Calculated properties

crystal & symmetry & system & functional & volume [Å³/atom] \\
\hline
PbLaAgSeTe$_{2}$ & #63 & - & PET-OMAD-S (machine-learned potential) & 28.7 \\
MgMn$_{4}$Sn & #216 & - & HSE & 13.0 \\
Zr$_{2}$TaSe$_{4}$Te$_{2}$ & #156 & - & HSE06+D3(BJ) & 23.8 \\
BiTeF & #156 & +0.8% uniaxial strain along [11-20] & rVV10 & 25.8 \\
V2Cu3 & I4/mmm & - & GGA-PBEsol & 11.9 \\
InAl$_{2}$P$_{3}$ & #119 & +2% uniaxial strain along [001] & DFT-LDA & 21.9 \\
NbWGe2Si2 & Cmmm & - & r²SCAN & 14.8 \\
PtRhSi & F-43m & - & DFT-LDA & 14.4 \\
chalcopyrite magnesium germanium phosphide & - & - & LC-ωPBE+SOC & 21.3 \\
Nb$_{3}$Mo & #225 & - & SOGGA & 16.7 \\
Nb$_{3}$Al$_{3}$Si$_{2}$C$_{4}$ & #164 & - & mBEEF & 12.2 \\
ScInAlN$_{3}$ & #156 & -2.25% uniaxial strain along [1-100] & DFT-LDA & 10.4 \\
YScCu & I4mm & - & GGA-PBEsol & 21.5 \\
Si4GeSn3 & R3m & +2% biaxial strain in the (0001) plane & GFN1-xTB (tight binding) & 26.7 \\
Cd$_{2}$GeSiSb$_{4}$ & #82 & - & PET-MAD-S 1.6 (machine-learned potential) & 30.8 \\
In$_{2}$GaAl$_{2}$As$_{5}$ & #44 & - & GGA-PBEsol & 24.8 \\